DFT results

triclinic Hf₃Se₈Ti (space group P1) by DFT (PBEsol) → formation energy per atom -1.12 eV/atom
orthorhombic Co₃Nb (space group Pmmn) by DFT (PBEsol) → formation energy per atom -0.16 eV/atom; vs measured: Co3Nb (phase not stated): formation enthalpy -14.1 kcal/mol (298 K)